DFT results

formula; space group; case; method; remark; result; experiment
gamma-CuI; F-43m; -; DFT (LDA); -; conduction-band effective mass 0.13 mₑ; electron mass = 0.3 m_e (γ, zincblende)
AlBN2; P3m1; at 20 GPa; HSE06@PBE; -; calculated E_g^dir 6.400 eV; -
HgZn2SeTe2; P3m1; -2.4% biaxial strain in the (0001) plane; DFT-PBEsol; -; "cell parameter a 4.189 angstrom; c-axis length 10.78 angstrom; ρ_calc 6.749 g/cm3; ⟨d_NN⟩ 2.559 angstrom; minimum distance from Te to its nearest neighbors 2.596 angstrom; longest Te–neighbour distance in the first coordination sphere 2.754 angstrom"; -
K₂FCl; No. 123; -; PBE+D3(BJ); doubtful; hole eff. mass (directional harmonic avg.) 3.915 mₑ; -
ordered Sn₀.₅Ge₂.₅N₄; No. 166; at 2 GPa; DFT (LDA); -; calculated E_g^dir 1.589 eV; -
Fe3Co5; Pmm2; -; DFT-PBE; -; magnetic moment per atom 1.97 μB/atom; -
TiHfAlCuO₆; No. 146; -; DFT-PBE; -; "cell parameter a 5.174 angstrom; c-axis length 13.66 angstrom; ρ_calc 6.494 g/cm3; ⟨d_NN⟩ 1.932 angstrom"; -
Pd₂PtFe₉; No. 123; -0.5% biaxial strain in the (001) plane; MACE-MPA-0 (machine-learned potential); -; "strain energy per atom 0.132 meV per atom; average in-plane stress (tensile positive) -0.344 GPa"; -
BaTiO3; I4/m; -1% biaxial strain in the (001) plane; DFT (r2SCAN); -; "cell parameter a 12.47 angstrom; c-axis length 3.874 angstrom; ρ_calc 5.138 g/cm3; ⟨d_NN⟩ 1.976 angstrom; minimum distance from O to its nearest neighbors 1.803 angstrom; longest O–neighbour distance in the first coordination sphere 1.995 angstrom"; unstrained BaTiO3 (P4mm): density = 6 g/cm³ (300 K)
RhIrO4; Pmn21; +2.25% uniaxial strain along [100], other dimensions held; DFT-PBEsol; -; "⟨d_NN⟩ 1.954 angstrom; minimum distance from Rh to its nearest neighbors 1.946 angstrom; longest Rh–neighbour distance in the first coordination sphere 2.007 angstrom"; -
Hg2SeTe; R3m; on the lattice of Cd2SeTe; DFT (r2SCAN); without LO-TO splitting; ω_max(Γ) 163 cm-1; -
Cu₇InO₄; No. 10; -3% uniaxial strain along [001]; DFT-PBE; -; conduction-band effective mass 0.22 mₑ; -
Al₂CS; No. 156; on the lattice of Ga2CS; PET-OMat-S (machine-learned potential); -; "G_H 51.04 GPa; Hill Young's modulus E_H 118.6 GPa; C11 198.1 GPa; C12 45.95 GPa; C13 13.92 GPa; C33 65.88 GPa"; -
ZrSi7C8; Pm; -; DFT (r2SCAN); -; static dielectric constant κ 12.4; -
GaS (gallium(II) sulfide); -; sheet; DFT-PBE; -; electron affinity χ 3.93 eV; -
Ga₅InN₆; No. 8; +1% uniaxial strain along [100]; GFN1-xTB (tight binding); -; "strain energy per atom 0.515 meV per atom; axial stress under uniaxial loading (tensile positive) 1.218 GPa"; -
CrS₂ (chromium disulfide); No. 164; +1.6% biaxial strain in the (0001) plane; rev-vdW-DF2; -; perpendicular strain ε_⊥ along the (0001) normal -1.292 %; -
ScB₃N₄; No. 44; -; DFT (LDA); -; E_f -0.75 eV atom⁻¹; -
ordered VS₀.₅Se₁.₅; No. 156; -; PBE+D3(BJ); -; magnetic moment per atom 0.26 μB/atom; -
VWGe4; Pmc21; -; rSCAN; -; electronic density of states near the Fermi level (within about 0.4 eV) 0.398 states/eV per atom; -
HFeS₂; No. 2; at 6 GPa; DFT-PBEsol; -; volume per atom 11.9 A^3/atom; -
Ti3Co3GeSi2; P-62m; -; optB86b-vdW; -; electronic density of states near the Fermi level (within about 0.2 eV) 0.783 states/eV per atom; -
GeSe₂ (germanium diselenide); No. 122; +3% uniaxial strain along [001]; DFT-PBE; -; volume per atom 29.3 A^3/atom; -
Li3BiSe3; R3c; -; PET-MAD-S 1.6+D3(BJ) (machine-learned potential); -; C44 16.36 GPa; -